DFT results

* monoclinic Na4GaI5(100) surface (space group C2/m, #12), 6.6-Å-thick slab: HSE06 VBM depth below vacuum 5.53 eV
* hexagonal ZrCrGe(10-10) surface (space group P-62m, #189), 17.5-Å-thick slab: PBEsol+DMFT largest screened d-shell local moment in the paramagnetic phase 3.529 μB, instantaneous d-shell moment (maximum over sites) 3.775 μB
* trigonal LaCoPoO6(11-20) surface (space group P312, #149), 10.4-Å-thick slab: r²SCAN EA 5.56 eV
* monoclinic Al5N4As (space group Cm, #8), In at the Al position (next to 4 N), 1-in-15 replacement: PBEsol substitutional energy 2.87 eV